Relaxed structures from a DFT study of Ge on Si's site near the interface of SiO2 on Si0.75Ge0.25(110) strained to Si

They can include metastable forms and reference structures, such as a clean host or a free molecule. Learned potentials proposed many of the starting structures, and made any amorphous part.

A periodic cell (Ge25H6O73Si127, charge -1, net moment 1 μB), relaxed in r2SCAN:
231
Lattice="10.8886 0 0 0 11.5491 0 -0.1192 0.8476 31.2664" pbc="T T T"
Si 1.494 0.328 0.615
Si 7.935 2.172 0.645
Si 1.491 4.097 0.565
Si 7.975 6.092 0.627
Si 1.467 7.907 0.639
Si 2.854 6.034 0.692
Si 2.734 9.889 0.691
Si 2.891 2.214 0.793
Si 6.692 4.149 0.842
Si 6.714 8.044 0.844
Si 8.07 9.948 0.799
Si 6.632 0.23 0.866
Si 0.014 0.31 2.502
Si 9.505 2.208 2.457
Si 0.019 4.13 2.469
Si 9.505 6.037 2.459
Ge 0.029 7.962 2.561
Si 9.549 9.932 2.604
Si 4.032 6.056 2.717
Si 3.997 9.914 2.679
Si 5.352 0.257 2.791
Si 4.053 2.19 2.794
Ge 5.41 4.133 2.813
Ge 5.401 8.003 2.793
Si 1.254 0.279 4.535
Si 8.176 2.2 4.467
Si 1.298 4.172 4.494
Si 8.217 6.054 4.491
Si 6.801 0.297 4.617
Si 2.683 6.056 4.611
Si 1.313 7.951 4.602
Ge 2.661 9.909 4.625
Ge 8.202 9.909 4.593
Ge 2.625 2.21 4.65
Si 6.873 4.138 4.658
Si 6.837 7.953 4.667
Si -0.013 0.251 6.506
Ge 9.493 2.178 6.478
Ge 0.003 4.162 6.5
Si 4.101 6.05 6.506
Si 9.52 6.099 6.456
Si 0.001 7.987 6.542
Si 5.478 0.26 6.56
Ge 4.099 2.215 6.588
Si 5.492 4.153 6.557
Si 5.454 7.978 6.565
Si 4.099 9.902 6.556
Si 9.538 9.895 6.569
Ge 8.152 6.073 8.415
Ge 1.372 0.271 8.468
Si 6.822 0.268 8.483
Si 2.731 2.226 8.531
Si 8.156 2.196 8.466
Si 1.364 4.114 8.484
Si 6.808 4.112 8.489
Ge 2.748 6.059 8.486
Si 1.364 8.006 8.469
Si 6.774 8.018 8.514
Si 2.771 9.88 8.496
Si 8.179 9.904 8.484
Si 9.522 2.189 10.394
Si 0.022 4.089 10.413
Si 4.117 6.093 10.444
Ge 9.577 6.068 10.389
Si 0.056 8.022 10.429
Si 9.551 9.904 10.396
Si 0.004 11.825 10.439
Ge 5.446 11.817 10.438
Si 4.062 2.208 10.451
Ge 5.459 4.134 10.457
Si 5.47 7.997 10.473
Si 4.071 9.869 10.46
Si 8.17 2.194 12.327
Si 1.376 4.097 12.339
Si 1.407 11.817 12.347
Si 2.739 2.193 12.376
Si 6.817 4.098 12.421
Ge 2.726 6.069 12.37
Ge 8.175 6.057 12.375
Si 1.357 8.022 12.396
Si 6.781 7.996 12.435
Si 2.757 9.899 12.424
Ge 8.203 9.904 12.371
Si 6.808 11.837 12.402
Si 4.086 2.17 14.307
Ge 9.57 2.219 14.253
Si 0.088 4.14 14.291
Si 5.448 4.078 14.34
Si 9.627 6.046 14.254
Si 0.04 7.984 14.343
Si 9.592 9.896 14.312
Ge 0.104 11.804 14.342
Si 5.437 11.814 14.317
Ge 4.127 6.076 14.374
Si 5.464 8.039 14.397
Si 4.046 9.914 14.425
Ge 8.182 6.011 16.115
Ge 8.199 2.183 16.245
Si 1.504 4.113 16.19
Si 6.948 8.028 16.221
Si 8.207 9.964 16.173
Si 6.773 11.8 16.237
Si 2.803 2.169 16.27
Si 6.774 4.103 16.266
Si 2.779 6.055 16.342
Ge 1.336 7.978 16.387
Si 2.742 9.926 16.441
Si 1.381 11.847 16.378
O 6.376 8.089 17.78
Si 9.531 5.929 18.032
Si 9.651 2.31 18.142
Si 0.177 4.17 18.074
Si 4.152 2.17 18.198
Si 5.476 4.107 18.248
Si 9.425 9.959 18.162
Si 5.484 11.772 18.208
Si 4.014 5.942 18.347
Si 10.673 7.963 18.252
Si -0.047 11.813 18.285
Si 3.936 10.028 18.516
Si 5.102 7.957 18.79
O 8.559 5.509 19.312
H 3.247 2.169 19.389
O 8.615 2.745 19.353
O 8.514 10.073 19.538
O 6.496 11.782 19.503
O 6.384 4.098 19.637
O 0.938 4.28 19.553
O 3.065 5.818 19.68
O 0.75 11.629 19.719
Si 7.976 4.119 19.92
O 3.075 10.458 19.859
Si 7.417 10.842 20.445
Si 1.801 5.269 20.504
Si 0.238 7.922 20.534
Si 1.683 10.693 20.658
O 0.942 6.533 21.028
O 1.058 9.245 21
Ge 5.849 8.115 21.132
H 9.803 7.981 21.18
O 6.571 9.74 21.26
O 8.342 4.109 21.467
O 8.096 11.864 21.509
O 2.321 4.449 21.783
O 4.325 8.325 22.02
O 1.826 11.449 22.067
O 6.738 7.107 22.347
O 4.851 3.99 22.564
O 3.056 2.065 22.667
Si 3.27 3.664 22.794
O 6.554 2.041 22.903
Si 8.687 4.638 22.931
Si 7.653 0.861 22.964
O 9.073 6.215 22.972
Si 2.005 0.981 23.245
Si 6.025 3.423 23.544
O 9.926 3.799 23.52
Si 7.921 7.264 23.456
Si 4.284 8.385 23.625
O 8.234 8.861 23.594
O 0.645 1.741 23.679
O 8.956 1.354 23.761
O 7.303 4.393 23.758
O 6.947 11.22 23.766
O 3.015 9.256 24.099
Si 10.143 2.343 24.2
O 4.056 6.886 24.236
O 5.65 9.021 24.24
O 2.893 4.043 24.332
Si 7.091 9.745 24.362
O 2.579 11.788 24.567
O 5.326 3.259 25.01
O 7.752 6.849 25.046
H 0.222 9.271 25.004
O 0.655 10.127 25.024
Si 2.264 10.284 25.091
Si 3.905 3.799 25.582
O 10.068 2.54 25.811
Si 3.575 6.694 25.77
O 1.964 6.894 25.882
O 7.494 9.931 25.923
O 10.247 7.165 26.105
O 9.025 4.897 26.346
O 4.029 5.238 26.323
Si 8.759 6.493 26.265
H 6.577 12.257 26.476
O 3.306 2.684 26.567
O 4.301 7.854 26.616
O 2.808 10.056 26.605
Si 0.751 7.028 26.935
Si 9.414 3.454 26.971
Si 6.712 10.891 26.983
Si 4.018 9.274 27.337
O 5.269 10.259 27.259
O 8.079 2.808 27.629
O 8.107 7.064 27.627
O 1.365 1.327 27.788
O 0.777 5.782 27.936
O 0.976 8.318 27.869
Si 2.637 2.299 27.97
O 10.429 3.584 28.231
O 7.476 10.902 28.407
O 9.859 12.051 28.541
O 2.138 3.658 28.707
O 9.668 9.446 28.708
Si 0.742 4.465 28.846
O 3.702 1.5 28.896
O 7.374 4.971 28.927
O 3.803 8.867 28.894
Si 7.421 3.371 28.999
Si 7.412 6.57 28.991
Si 0.531 12.14 28.958
O 5.893 2.872 29.08
O 5.902 7.156 29.082
Si 0.343 9.196 29.051
O 1.099 10.629 29.122
Si 8.919 10.836 29.076
Si 4.782 2.091 29.942
Si 4.75 7.982 29.872
O 8.282 2.917 30.306
O 8.311 7.005 30.281
O 0.661 1.347 30.387
O 0.518 4.849 30.401
O 0.481 8.519 30.51
O 3.793 6.953 30.678
O 8.836 10.933 30.681
O 5.515 0.935 30.8
H 3.551 10.76 30.812
O 3.99 3.092 30.933
O 5.507 9.004 30.868
H 5.604 5.035 30.987

A periodic cell (Ge25H6O73Si127), relaxed in r2SCAN:
231
Lattice="10.8886 0 0 0 11.5491 0 -0.1192 0.8476 31.2664" pbc="T T T"
Si 1.495 0.326 0.615
Si 7.934 2.168 0.642
Si 1.494 4.094 0.562
Si 7.974 6.089 0.627
Si 1.468 7.905 0.644
Si 2.853 6.032 0.69
Si 2.732 9.887 0.7
Si 2.892 2.211 0.791
Si 6.692 4.146 0.841
Si 6.713 8.041 0.847
Si 8.07 9.945 0.798
Si 6.632 0.227 0.864
Si 0.014 0.307 2.505
Si 9.504 2.205 2.457
Si 0.021 4.126 2.471
Si 9.504 6.033 2.46
Ge 0.028 7.957 2.567
Si 9.548 9.928 2.607
Si 4.031 6.051 2.719
Si 3.996 9.908 2.692
Si 5.353 0.252 2.791
Si 4.053 2.186 2.796
Ge 5.41 4.129 2.812
Ge 5.4 7.997 2.798
Si 1.253 0.273 4.54
Si 8.173 2.196 4.465
Si 1.299 4.163 4.496
Si 8.214 6.049 4.489
Si 6.8 0.291 4.617
Si 2.681 6.05 4.613
Si 1.314 7.948 4.607
Ge 2.659 9.905 4.637
Ge 8.2 9.905 4.592
Ge 2.626 2.203 4.652
Si 6.87 4.133 4.656
Si 6.837 7.949 4.669
Si -0.017 0.247 6.507
Ge 9.487 2.172 6.476
Ge -0.001 4.153 6.499
Si 4.1 6.045 6.511
Si 9.518 6.091 6.456
Si -0.004 7.982 6.547
Si 5.478 0.259 6.559
Ge 4.097 2.21 6.589
Si 5.49 4.147 6.556
Si 5.453 7.974 6.57
Si 4.1 9.901 6.564
Si 9.534 9.891 6.566
Ge 8.15 6.065 8.41
Ge 1.371 0.27 8.468
Si 6.821 0.265 8.481
Si 2.73 2.223 8.53
Si 8.153 2.191 8.464
Si 1.361 4.109 8.481
Si 6.805 4.105 8.487
Ge 2.745 6.052 8.485
Si 1.365 7.997 8.474
Si 6.776 8.008 8.518
Si 2.764 9.876 8.507
Si 8.174 9.899 8.483
Si 9.519 2.189 10.39
Si 0.02 4.088 10.411
Si 4.114 6.086 10.441
Ge 9.573 6.063 10.381
Si 0.048 8.019 10.428
Si 9.547 9.903 10.395
Si -0.001 11.823 10.437
Ge 5.445 11.814 10.437
Si 4.06 2.204 10.451
Ge 5.457 4.128 10.457
Si 5.467 7.989 10.475
Si 4.071 9.864 10.477
Si 8.17 2.196 12.322
Si 1.372 4.094 12.342
Si 1.401 11.819 12.346
Si 2.736 2.192 12.376
Si 6.815 4.096 12.418
Ge 2.72 6.065 12.37
Ge 8.174 6.051 12.368
Si 1.353 8.019 12.398
Si 6.787 7.995 12.429
Si 2.747 9.901 12.432
Ge 8.204 9.905 12.366
Si 6.811 11.836 12.395
Si 4.082 2.172 14.304
Ge 9.561 2.223 14.253
Si 0.084 4.14 14.295
Si 5.451 4.074 14.339
Si 9.619 6.042 14.252
Si 0.031 7.98 14.345
Si 9.591 9.897 14.308
Ge 0.095 11.811 14.34
Si 5.44 11.822 14.308
Ge 4.133 6.069 14.366
Si 5.465 8.037 14.388
Si 4.056 9.919 14.421
Ge 8.179 6.007 16.114
Ge 8.199 2.185 16.247
Si 1.501 4.116 16.193
Si 6.951 8.03 16.218
Si 8.208 9.969 16.17
Si 6.775 11.806 16.227
Si 2.802 2.171 16.266
Si 6.766 4.101 16.271
Si 2.782 6.058 16.328
Ge 1.333 7.977 16.38
Si 2.736 9.928 16.432
Si 1.375 11.853 16.374
O 6.35 8.101 17.759
Si 9.527 5.933 18.033
Si 9.646 2.314 18.147
Si 0.173 4.174 18.081
Si 4.147 2.164 18.199
Si 10.668 7.966 18.247
Si 9.422 9.962 18.162
Si 5.491 11.776 18.203
Si 5.47 4.102 18.258
Si 4.014 5.944 18.342
Si -0.054 11.818 18.288
Si 3.945 10.026 18.511
Si 5.107 7.952 18.806
O 8.606 2.753 19.348
O 8.543 5.516 19.302
H 3.23 2.156 19.379
O 8.509 10.072 19.534
O 6.508 11.791 19.49
O 6.378 4.1 19.643
O 0.934 4.275 19.556
O 3.031 5.84 19.646
O 0.745 11.633 19.716
O 3.061 10.465 19.827
Si 7.97 4.126 19.927
Si 7.419 10.851 20.446
Si 1.795 5.271 20.504
Si 0.24 7.926 20.535
Si 1.683 10.699 20.654
O 0.932 6.532 21.026
O 1.066 9.246 20.99
Ge 5.856 8.12 21.144
H 9.797 7.993 21.165
O 6.562 9.752 21.249
O 8.35 4.121 21.467
O 8.098 11.87 21.505
O 2.342 4.46 21.771
O 4.327 8.319 22.017
O 1.838 11.455 22.057
O 6.753 7.11 22.338
O 4.861 3.994 22.563
O 3.06 2.072 22.657
Si 3.281 3.668 22.794
O 6.564 2.048 22.902
Si 8.695 4.642 22.936
Si 7.659 0.865 22.966
O 9.082 6.22 22.972
Si 2.013 0.987 23.242
Si 6.032 3.427 23.549
O 9.934 3.8 23.517
Si 7.931 7.269 23.459
Si 4.284 8.386 23.627
O 8.237 8.868 23.59
O 0.652 1.743 23.674
O 8.966 1.353 23.757
O 7.31 4.399 23.76
O 6.95 11.222 23.761
O 3.017 9.261 24.093
Si 10.151 2.344 24.2
O 4.057 6.889 24.237
O 5.655 9.021 24.229
O 2.898 4.045 24.329
Si 7.093 9.749 24.362
O 2.589 11.79 24.56
O 5.328 3.261 25.011
O 7.76 6.855 25.046
H 0.216 9.288 25.035
O 0.657 10.14 25.014
Si 2.267 10.288 25.088
Si 3.906 3.801 25.583
O 10.073 2.542 25.81
Si 3.579 6.697 25.773
O 1.969 6.9 25.888
O 7.492 9.933 25.923
O 10.252 7.172 26.113
O 9.031 4.9 26.345
O 4.032 5.24 26.324
Si 8.765 6.496 26.268
H 6.588 12.263 26.483
O 3.303 2.688 26.568
O 4.309 7.858 26.616
O 2.806 10.054 26.602
Si 0.756 7.029 26.941
Si 9.418 3.456 26.97
Si 6.713 10.894 26.985
Si 4.02 9.278 27.335
O 5.266 10.27 27.255
O 8.082 2.811 27.628
O 8.108 7.064 27.629
O 1.365 1.326 27.794
O 0.783 5.78 27.939
O 0.983 8.315 27.882
Si 2.638 2.299 27.971
O 10.431 3.583 28.233
O 7.475 10.895 28.412
O 9.858 12.049 28.545
O 2.14 3.655 28.717
O 9.67 9.443 28.712
Si 0.743 4.464 28.847
O 3.704 1.501 28.897
O 7.376 4.971 28.938
O 3.808 8.872 28.894
Si 7.426 3.371 28.999
Si 7.415 6.571 28.993
Si 0.53 12.139 28.961
O 5.899 2.869 29.087
O 5.907 7.158 29.091
Si 0.344 9.196 29.058
O 1.1 10.629 29.133
Si 8.919 10.832 29.076
Si 4.785 2.087 29.942
Si 4.751 7.985 29.872
O 8.287 2.915 30.309
O 8.315 7.005 30.286
O 0.656 1.345 30.394
O 0.516 4.847 30.405
O 0.474 8.523 30.522
O 3.794 6.956 30.681
O 8.838 10.928 30.684
O 5.514 0.929 30.802
H 3.563 10.758 30.833
O 3.997 3.086 30.941
O 5.501 9.004 30.879
H 5.597 5.036 30.992

A periodic cell (Ge25H6O73Si127), relaxed in r2SCAN:
231
Lattice="10.8886 0 0 0 11.5491 0 -0.1192 0.8476 31.2664" pbc="T T T"
Si 1.524 4.087 0.549
Si 1.515 0.318 0.624
Si 7.951 2.156 0.645
Si 1.483 7.893 0.645
Si 2.878 6.028 0.682
Si 7.981 6.074 0.664
Si 2.745 9.876 0.704
Si 6.653 0.207 0.849
Si 2.917 2.197 0.783
Si 6.699 4.128 0.847
Si 8.105 9.932 0.813
Si 6.734 8.037 0.854
Si 0.02 0.296 2.504
Si 9.513 2.195 2.459
Si 0.035 4.113 2.455
Si 9.516 6.018 2.476
Ge 0.034 7.946 2.564
Si 9.559 9.918 2.629
Si 4.044 6.042 2.713
Si 4.003 9.899 2.693
Si 5.366 0.238 2.777
Si 4.066 2.173 2.79
Ge 5.415 4.117 2.813
Ge 5.409 7.992 2.795
Si 1.254 0.263 4.537
Si 8.175 2.185 4.462
Si 1.302 4.15 4.484
Si 8.215 6.036 4.493
Si 6.8 0.281 4.611
Ge 2.628 2.19 4.641
Si 2.681 6.039 4.599
Si 1.316 7.937 4.602
Ge 2.658 9.895 4.632
Ge 8.198 9.895 4.6
Si 6.872 4.121 4.656
Si 6.838 7.938 4.668
Si -0.024 0.237 6.5
Si 5.469 0.249 6.549
Ge 9.481 2.161 6.472
Ge -0.007 4.141 6.484
Si 5.482 4.135 6.547
Si 4.093 6.033 6.497
Si 9.514 6.079 6.455
Si -0.012 7.971 6.538
Ge 4.089 2.199 6.582
Si 5.444 7.963 6.56
Si 4.093 9.89 6.558
Si 9.528 9.88 6.569
Ge 8.136 6.053 8.403
Ge 1.356 0.259 8.461
Si 6.805 0.254 8.472
Si 2.713 2.211 8.518
Si 8.137 2.179 8.455
Si 1.345 4.096 8.468
Si 6.79 4.094 8.479
Ge 2.726 6.039 8.461
Si 1.348 7.985 8.464
Si 6.762 7.996 8.506
Si 2.747 9.865 8.495
Si 8.158 9.888 8.477
Si 4.036 2.192 10.439
Si 9.495 2.176 10.382
Si -0.005 4.073 10.395
Ge 5.431 4.117 10.439
Ge 9.551 6.05 10.374
Si 4.088 6.073 10.413
Si 0.024 8.008 10.414
Si 9.523 9.891 10.388
Si -0.025 11.811 10.425
Ge 5.417 11.801 10.421
Si 5.44 7.976 10.454
Si 4.045 9.852 10.463
Si 8.13 2.178 12.305
Si 1.339 4.077 12.327
Ge 2.684 6.05 12.33
Si 1.371 11.808 12.334
Si 2.708 2.179 12.361
Si 6.781 4.081 12.401
Ge 8.139 6.037 12.352
Si 1.323 8.008 12.383
Si 6.752 7.982 12.405
Si 2.716 9.89 12.414
Ge 8.168 9.893 12.352
Si 6.773 11.821 12.38
Ge 9.503 2.201 14.243
Si 9.581 6.028 14.234
Si 4.044 2.156 14.294
Si 0.023 4.111 14.267
Si 5.415 4.058 14.319
Ge 4.093 6.051 14.315
Si -0.013 7.97 14.322
Si 9.552 9.888 14.292
Ge 0.051 11.803 14.319
Si 5.406 11.809 14.297
Si 5.423 8.022 14.356
Si 4.017 9.911 14.405
Ge 8.144 6 16.096
Si 1.424 4.073 16.161
Si 2.684 6.01 16.221
Si 6.907 8.02 16.179
Si 8.171 9.954 16.157
Si 6.736 11.791 16.221
Si 2.753 2.149 16.252
Ge 8.156 2.171 16.252
Si 6.731 4.092 16.251
Ge 1.289 7.967 16.351
Si 2.678 9.928 16.404
Si 1.308 11.841 16.361
O 6.269 8.117 17.694
Si 9.498 5.928 18.014
Si 0.127 4.152 18.077
Si 4.114 2.161 18.178
Si 9.585 2.31 18.173
Si 5.421 4.108 18.222
Si 3.923 5.92 18.179
Si 10.641 7.958 18.238
Si 9.355 9.934 18.172
Si 5.436 11.762 18.188
Si 10.767 11.8 18.291
Si 3.898 10.006 18.465
Si 4.98 7.91 18.671
O 8.511 5.529 19.279
H 3.196 2.154 19.36
O 8.569 2.776 19.389
O 2.926 5.846 19.484
O 8.417 10.014 19.534
O 6.446 11.772 19.487
O 6.33 4.12 19.607
O 0.874 4.236 19.567
O 0.715 11.6 19.7
O 3.041 10.412 19.826
Si 7.915 4.165 19.922
O 5.436 7.484 20.18
Si 1.786 5.258 20.441
Si 7.349 10.826 20.441
Si 0.229 7.901 20.527
Si 1.66 10.677 20.636
O 0.942 6.514 21.018
O 1.048 9.225 21.006
H 9.791 7.953 21.169
O 6.448 9.791 21.281
O 8.276 4.223 21.471
O 8.083 11.831 21.483
O 2.447 4.483 21.685
Ge 5.713 8.249 21.715
O 1.844 11.451 22.031
O 4.938 3.975 22.546
O 6.896 7.15 22.49
O 3.099 2.076 22.578
Si 3.345 3.669 22.723
O 6.629 2.022 22.928
Si 8.716 4.648 22.945
Si 7.717 0.832 22.957
O 9.18 6.202 23.083
Si 2.062 0.997 23.193
O 9.957 3.755 23.445
Si 6.088 3.406 23.555
Si 8.073 7.287 23.583
O 9.057 1.294 23.707
O 0.724 1.756 23.677
Si 4.555 8.425 23.738
O 8.412 8.885 23.728
O 7.36 4.376 23.814
O 7.044 11.196 23.801
O 3.267 9.347 23.965
Si 10.198 2.326 24.166
O 4.168 6.921 24.229
O 2.944 4.045 24.258
O 5.858 9.024 24.499
Si 7.3 9.79 24.512
O 2.678 11.811 24.505
H 0.432 9.173 24.874
O 0.832 10.045 24.869
O 5.349 3.227 24.998
Si 2.422 10.29 24.998
O 7.828 6.871 25.146
Si 3.92 3.777 25.533
O 10.092 2.536 25.776
Si 3.64 6.686 25.758
O 2.037 6.943 25.848
O 7.714 10.076 26.045
O 10.327 7.162 26.13
O 4.05 5.215 26.28
Si 8.85 6.489 26.337
O 9.099 4.894 26.37
O 3.291 2.676 26.513
O 2.942 10.03 26.514
H 6.592 0.762 26.598
O 4.385 7.816 26.624
Si 0.841 7.035 26.935
Si 9.476 3.44 26.966
Si 6.795 10.946 27.081
Si 4.115 9.254 27.317
O 5.39 10.206 27.254
O 8.144 2.804 27.64
O 8.216 7.062 27.702
O 1.406 1.311 27.784
Si 2.682 2.282 27.942
O 0.905 5.766 27.904
O 1.046 8.32 27.879
O 10.513 3.572 28.206
O 7.501 10.945 28.534
O 9.9 12.052 28.567
O 2.211 3.634 28.708
O 9.712 9.453 28.711
O 3.772 1.486 28.841
Si 0.822 4.456 28.825
O 7.413 4.962 28.942
O 3.862 8.871 28.872
Si 7.474 3.363 29.006
Si 7.466 6.56 29.032
Si 0.578 12.136 28.963
O 5.948 2.858 29.09
O 5.958 7.156 29.101
Si 0.387 9.194 29.053
O 1.147 10.625 29.127
Si 8.977 10.838 29.128
Si 4.822 2.068 29.923
Si 4.79 7.983 29.87
O 8.332 2.912 30.318
O 8.352 6.982 30.333
O 0.709 1.348 30.388
O 0.572 4.85 30.374
O 0.508 8.512 30.511
O 3.815 6.962 30.667
O 8.94 10.905 30.738
O 5.541 0.905 30.783
H 3.574 10.747 30.834
O 4.012 3.049 30.919
O 5.53 9.005 30.878
H 5.612 5.026 30.991

A periodic cell (Ge25H6O73Si127), relaxed in r2SCAN:
231
Lattice="10.8886 0 0 0 11.5491 0 -0.1192 0.8476 31.2664" pbc="T T T"
Si 1.495 0.319 0.617
Si 7.939 2.171 0.64
Si 1.51 4.093 0.557
Si 7.989 6.088 0.611
Si 2.867 6.036 0.678
Si 1.473 7.901 0.655
Si 2.738 9.883 0.701
Si 2.896 2.203 0.79
Si 6.699 4.148 0.835
Si 8.082 9.941 0.807
Si 6.645 0.224 0.862
Si 6.728 8.038 0.85
Si 0.022 0.304 2.508
Si 9.515 2.205 2.451
Si 0.034 4.125 2.465
Si 9.514 6.03 2.452
Ge 0.036 7.953 2.576
Si 9.56 9.925 2.613
Si 4.043 6.046 2.711
Si 4.009 9.902 2.688
Si 5.364 0.247 2.788
Si 4.064 2.18 2.791
Ge 5.42 4.125 2.808
Ge 5.415 7.99 2.8
Si 1.268 0.268 4.538
Si 8.187 2.193 4.459
Si 1.312 4.159 4.492
Si 8.226 6.043 4.484
Si 6.812 0.287 4.614
Ge 2.639 2.199 4.648
Si 2.695 6.045 4.607
Si 1.328 7.943 4.608
Ge 2.674 9.899 4.634
Ge 8.21 9.901 4.595
Si 6.882 4.128 4.65
Si 6.85 7.943 4.673
Si -0.002 0.241 6.504
Ge 9.503 2.166 6.467
Ge 0.014 4.148 6.496
Si 5.503 4.141 6.549
Si 4.114 6.039 6.506
Si 9.533 6.085 6.451
Si 0.01 7.976 6.547
Si 5.491 0.254 6.556
Ge 4.11 2.205 6.585
Si 5.467 7.968 6.574
Si 4.115 9.895 6.561
Si 9.548 9.885 6.566
Ge 8.165 6.058 8.406
Ge 1.387 0.261 8.464
Si 6.837 0.258 8.476
Si 2.744 2.215 8.526
Si 8.169 2.184 8.453
Si 1.377 4.103 8.479
Si 6.82 4.098 8.478
Ge 2.76 6.046 8.481
Si 1.38 7.991 8.472
Si 6.792 8 8.523
Si 2.781 9.868 8.505
Si 8.189 9.891 8.482
Si 4.077 2.193 10.444
Si 9.537 2.181 10.374
Si 0.034 4.081 10.408
Ge 5.47 4.121 10.443
Si 4.131 6.079 10.435
Ge 9.587 6.056 10.378
Si 0.064 8.011 10.424
Si 9.561 9.892 10.393
Si 0.014 11.812 10.432
Ge 5.464 11.804 10.433
Si 5.487 7.98 10.487
Si 4.091 9.855 10.473
Si 8.184 2.19 12.299
Si 1.394 4.085 12.335
Si 1.416 11.801 12.341
Si 2.75 2.177 12.366
Si 6.83 4.088 12.4
Ge 8.19 6.043 12.367
Ge 2.738 6.056 12.364
Si 1.373 8.01 12.391
Si 2.769 9.889 12.427
Ge 8.221 9.89 12.367
Si 6.831 11.825 12.392
Si 6.8 7.986 12.453
Ge 9.594 2.218 14.21
Si 9.649 6.027 14.242
Si 4.097 2.158 14.29
Si 0.121 4.132 14.295
Si 5.461 4.061 14.313
Si 0.061 7.963 14.343
Si 9.608 9.873 14.309
Ge 0.099 11.798 14.326
Si 5.452 11.807 14.301
Ge 4.148 6.058 14.361
Si 5.476 8.023 14.424
Si 4.065 9.908 14.428
Ge 8.207 5.982 16.098
Ge 8.225 2.166 16.182
Si 1.543 4.119 16.202
Si 6.803 4.07 16.219
Si 8.205 9.933 16.16
Si 6.803 11.79 16.207
Si 2.821 2.156 16.253
Si 2.837 6.059 16.349
Si 6.965 7.987 16.264
Ge 1.361 7.96 16.385
Si 2.718 9.942 16.42
Si 1.371 11.857 16.357
O 6.452 8.024 17.844
Si 9.537 5.906 18.03
Si 9.654 2.304 18.076
Si 0.187 4.159 18.068
Si 9.429 9.935 18.136
Si 4.189 2.115 18.165
Si 5.52 3.998 18.188
Si 10.674 7.944 18.229
Si 5.546 11.76 18.19
Si 10.793 11.817 18.244
Si 4.107 5.806 18.338
Si 3.857 10.21 18.509
Si 5.413 7.601 19.025
O 4.318 8.793 19.159
O 8.619 2.7 19.295
O 8.559 5.467 19.303
H 3.295 2.172 19.36
O 8.573 10.047 19.54
O 6.53 11.706 19.497
O 6.395 4.033 19.601
O 0.901 4.263 19.566
O 3.122 5.638 19.634
O 2.971 10.909 19.694
O 0.534 11.671 19.759
Si 7.982 4.059 19.888
Si 1.829 5.227 20.486
Si 0.368 7.962 20.485
Si 7.448 10.772 20.456
Si 1.629 10.823 20.597
O 1.275 9.264 20.822
O 1.062 6.566 20.96
H 9.99 8.086 21.231
O 6.633 9.633 21.232
O 8.338 4.016 21.437
Ge 6.295 7.853 21.382
O 8.085 11.827 21.518
O 2.274 4.424 21.802
O 1.717 11.486 22.05
O 4.633 8.029 22.064
O 4.811 3.966 22.548
O 3.03 2.044 22.693
Si 3.233 3.643 22.809
O 8.978 6.212 22.796
O 6.537 2.025 22.902
Si 8.636 4.619 22.883
Si 7.636 0.841 22.962
Si 1.954 0.976 23.253
Si 7.934 7.313 23.4
Si 5.987 3.404 23.526
O 9.863 3.824 23.546
Si 4.428 8.271 23.631
O 8.334 8.894 23.581
O 0.623 1.774 23.704
O 7.231 4.432 23.686
O 8.934 1.355 23.756
O 6.929 11.197 23.77
O 3.197 9.245 23.988
Si 10.108 2.356 24.208
O 2.88 4.035 24.349
O 4.12 6.815 24.302
O 5.799 8.885 24.276
Si 7.172 9.741 24.38
O 2.529 11.721 24.534
H 0.356 9.024 24.87
O 0.738 9.903 24.856
O 5.313 3.247 25.002
O 7.841 6.849 24.986
Si 2.326 10.177 24.99
Si 3.891 3.765 25.596
O 10.046 2.534 25.818
Si 3.611 6.651 25.826
O 2.005 6.911 25.904
O 7.583 9.953 25.932
O 10.287 7.155 26.112
O 9.033 4.896 26.347
Si 8.794 6.494 26.252
O 4.011 5.182 26.38
H 6.643 0.718 26.5
O 2.832 9.958 26.521
O 3.299 2.628 26.559
O 4.363 7.798 26.666
Si 9.411 3.454 26.98
Si 0.784 7.018 26.954
Si 6.75 10.891 26.98
O 5.291 10.258 27.158
Si 4.058 9.254 27.304
O 8.072 2.814 27.632
O 8.106 7.064 27.598
O 1.359 1.297 27.798
O 0.814 5.75 27.923
O 0.995 8.29 27.913
Si 2.638 2.261 27.971
O 10.43 3.575 28.237
O 7.463 10.859 28.432
O 9.849 12.026 28.546
O 2.145 3.621 28.71
O 9.669 9.42 28.717
Si 0.757 4.442 28.844
O 3.708 1.472 28.9
O 7.362 4.979 28.92
O 3.851 8.922 28.88
Si 7.413 3.38 28.998
Si 7.423 6.579 28.975
Si 0.52 12.119 28.968
O 5.889 2.87 29.082
O 5.924 7.185 29.089
Si 0.342 9.177 29.075
O 1.094 10.611 29.141
Si 8.916 10.808 29.086
Si 4.787 2.074 29.94
Si 4.766 8.012 29.866
O 8.281 2.927 30.303
O 8.331 6.999 30.267
O 0.647 1.33 30.397
O 0.535 4.839 30.397
O 0.464 8.515 30.543
O 3.792 6.983 30.657
O 8.85 10.911 30.692
O 5.53 0.923 30.798
H 3.563 10.754 30.828
O 3.997 3.072 30.936
O 5.511 9.017 30.889
H 5.601 5.033 30.987
